Calculated properties

crystal & symmetry & theory & V/N [Å³/atom] \\
\hline
Pt$_{3}$Co$_{7}$ & #38 & DFT-PBEsol & 11.9 \\